Computed values

formula & space group & theory & remark & alloy formation enthalpy from the P63mc parent compounds AlN and GaN [meV per atom] \\
\hline
ordered Al0.75Ga0.25N & #156 & PBEsol & doubtful: the cell and its end members may not have kept one structure & 5.208 \\